Computed values

1. wurtzite gallium mononitride [P6₃mc, #186], boron–calcium complex (B_Ga–Ca_Ga), charge 0, Cs symmetry, local vibrational mode: the 4th highest of 9, mostly of atoms other than the defect's B: r2SCAN (remark: may lie within the host's longitudinal optical band) fraction of the mode's kinetic energy on one N atom 1.44 Å from the defect B atom 0.38, KE(N)/KE(mode) for N at 1.54 Å from defect B (higher ratio of 2 such atoms) 0.16, proportion of the vibrational mode's kinetic energy carried by an N neighbour 1.54 Å away from the B of the defect (lesser share of 2 such neighbours) 0.16, fraction of the mode's kinetic energy on a nearby N atom 0.08
2. diamond-cubic germanium, sulfur–oxygen complex (S_Ge–Oᵢ), at the measured lattice, charge +2, Cs symmetry, local vibrational mode: the 2nd highest of 3: r2SCAN fraction of the mode's kinetic energy localized on the defect's O atom 0.59, fractional contribution to the mode kinetic energy from a Ge neighbour 1.75 Å away from the O of the defect 0.21, fractional contribution to the mode kinetic energy from a Ge neighbour 1.80 Å away from the O of the defect 0.19, angle between ⟨111⟩ and the displacement of the defect O atom 12 °